DFT results

amorphous InGaZnO4 (cooled at 270 K/ps), Ga atom (bonded to 4 O at 1.83 to 1.89 Å) (the lower in coupling of 2 such), defect-free, quenched sample 4 / r2SCAN with semicore states (remark: such values missed their lab check; a learned potential made the glass) / ⁷¹Ga quadrupole coupling C_Q (eQV_zz/h): 12.0 MHz